Calculations on LaFeGa5 in P4/mmm with LAK (remark: not the ground state; doubtful: it includes the strain energy of another functional's geometry) yield a formation energy from the elements of -0.18 eV atom⁻¹.
With SevenNet-0 (machine-learned potential), we obtain for NaLi5S6 in R32 a compression modulus of 32 GPa.
Calculations on RuCo2NiAl2 in P3m1 with r2SCAN+SOC yield a magnetic moment per atom of 0.42 Bohr magnetons per atom.
With SG4, we obtain for TaVPd in P4mm an average volume per atom of 15.1 Å3/atom.
Calculations on YRh2B2C in I4/mmm (P = 10 GPa) with DFT-HSE06 yield a DOS within ~0.2 eV of EF of 0.211 states/eV per atom.
Calculations on HgSnBi2 in Fm-3m with DFT-r2SCAN yield a calculated Eg of 0.00 eV.
With BEEF-vdW, we obtain for Y4AuZn in P4/mmm (under biaxial strain of -1.2% in the (001) plane) a calculated Eg of 0.00 eV.
With PET-MAD-S 1.6 (machine-learned potential), we obtain for ScRh5Sb in P4/mmm an average volume per atom of 16.4 Å3/atom.
Calculations on CoPtCu6 in P-6m2 (at the lattice parameters of CoPtNi6) with HISS yield a magnetic moment per atom of 0.24 Bohr magnetons per atom.
With TASK, we obtain for InSiGe2C3N in Pm (on the lattice of GaSiGe2C3N) a calculated Eg of 2.96 eV.
Calculations on V2NiAl2B2 in Cmmm (-1% biaxial strain in the (001) plane) with DFT-PBEsol yield an average volume per atom of 10.4 Å3/atom.
With DFT-PBEsol, we obtain for ScNiCuAl in P-3m1 a C33 of 186.8 GPa, a C44 of 48.97 GPa, a Hill-averaged Poisson ratio of 0.297, a polycrystalline P-wave velocity of 6.012 km s⁻¹, a transverse acoustic velocity vT in polycrystalline form of 3.230 km s⁻¹ and a θD^el of 439.6 K.
Calculations on Sn2CdS3 in Cmmm (Cmmm ordering) with DFT-HSE06 yield a calculated Eg of 0.00 eV.
Calculations on Ru3Ni in Pmm2 ((001) in-plane biaxial strain of +1.5%, no out-of-plane cell relaxation) with LAK yield a calculated Eg of 0.00 eV.
With optB88-vdW, we obtain for LiVPtCd in F-43m (remark: doubtful: the gap is so narrow that the bands may be inverted) a harmonic mean of the directional hole effective masses of 0.200 m_e.
With DFT-r2SCAN, we obtain for Zr4NiPt3Ge4 in Pm (under uniaxial strain of +3% in the [010] direction) a lattice parameter along the a axis of 6.600 Å, a cell parameter along the b axis of 4.075 Å, a c-axis lattice parameter of 7.561 Å, a D_calc of 10.61 g/cm^3, an average distance from each atom to its closest neighbor of 2.598 Å and a shortest Pt nearest-neighbour distance of 2.521 Å.
Calculations on BaPbHgO2Cl2 in Cm (at the lattice parameters of BaPbHgO2Br2) with GW (G₀W₀@r2SCAN) yield a calculated smallest valence-to-conduction band gap at the same k-point of 4.484 eV.
With DFT-PBEsol, we obtain for K2CaPbBr6 in Fm-3m (remark: doubtful) an electron effective mass of 0.41 m_e.
With PBEsol+DMFT, we obtain for ErCoC in P42/mmc (under uniaxial strain of -1.6% in the [100] direction) a largest screened d-shell local moment in the paramagnetic phase of 0.622 μ_B, a max. d-shell μ_inst of 1.536 μ_B and a QP mass enhancement of 2.085.
Calculations on Au2Cu3 in R-3m with EAM (force field) yield an average volume per atom of 14.2 Å3/atom.
Calculations on TlInB2O6 in R-3 (under biaxial strain of -3% in the (11-20) plane) with GW (G₀W₀@PBE) yield a calculated smallest valence-to-conduction band gap at the same k-point of 4.048 eV.
With rVV10, we obtain for CuGa2S4 in P-3m1 a lowest ω_opt(Γ) (< 0 if imaginary) of 33.97 1/cm.
With DFT-PBEsol, we obtain for Mo4Co3Cu3 in P3m1 an average volume per atom of 12.9 Å3/atom.
Calculations on HgWO4 in I41/a with DFT-HSE06 yield a D_calc of 9.367 g/cm^3, an average distance from each atom to its closest neighbor of 1.897 Å, a lattice parameter along the a axis of 5.310 Å, a c-axis lattice parameter of 11.28 Å and an average Hg-site bond length (8 nearest neighbors) of 2.479 Å. Measurements on HgWO4 (monoclinic, C2/c) find a density of 9.212 g/cm³.
Calculations on HfPd6Al in Cmmm (Cmmm ordering) with PET-MAD-S 1.6 (machine-learned potential) yield a modulus of rigidity (Hill average) of 70.29 GPa, a polycrystalline Young's modulus (Hill) of 183.5 GPa, a maximum zone-centre vibrational frequency of the computational cell of 228.4 1/cm, a total energy with respect to the P4/mmm-ordered phase of 12.30 meV per atom, a Hill-averaged Poisson ratio of 0.305 and a polycrystalline P-wave velocity of 4.661 km s⁻¹.
With DFT (LDA), we obtain for Mn2IrNi3Ga2 in P-4m2 a C13 of 202.6 GPa, a C33 of 270.8 GPa, a C44 of 123.0 GPa, a maximum spin magnetic moment on a single atom of 3.012 μ_B, a magnetocrystalline anisotropy K per atom (K > 0 for an easy axis) of -0.036 meV per atom and a magnetocrystalline anisotropy energy density (positive for an easy axis) of -0.492 MJ/m³.
Calculations on Ga3BP4 in I-42m (Fmm2 order) with PET-OMAD-S (machine-learned potential) yield a formation energy from the elements of -0.32 eV atom⁻¹.
Calculations on Sr2YO3 in P-3m1 (P3m1 order with 33% unlike pairs) with DFT-PBEsol yield a calculated Eg of 0.00 eV.
With PBE0, we obtain for LuBiO4 in P21/c a calculated smallest valence-to-conduction band gap at the same k-point of 3.168 eV.
Calculations on FeRh2Ga3 in P4/mmm with DFT-PBEsol yield a formation energy from the elements of -0.53 eV atom⁻¹.
With DFT-PBEsol, we obtain for NiCdF6 in R-3 (under uniaxial strain of -1% in the [0001] direction) an average volume per atom of 12.3 Å3/atom.
With DFT-PBEsol, we obtain for YFe2GeP in I4mm (under uniaxial strain of -1.2% in the [110] direction) a DOS within ~0.2 eV of EF of 0.618 states/eV per atom, a ΔE vs. the undeformed cell of 1.918 meV per atom and a σ_uniaxial (tensile > 0) of -3.338 GPa.